Compound	Space group	Theory	Direct absorption edge (α = 1 μm⁻¹) [eV]	Calculated onset energy in excess of the band gap Eg [eV]	Direct absorption edge (α = 10 μm⁻¹) [eV]	α_direct at λ = 589 nm [per μm]	η_max of an ideal 0.5 μm thick solar cell (direct transitions only) [%]
SrCa2CdBr8	P2/m	r²SCAN+rVV10 shifted to the HSE06 gap	4.53	0.07	5.09	0.00	0.0
BaAu2F8	I422	r²SCAN shifted to the HSE06 gap	5.03	0.50	6.69	0.00	0.0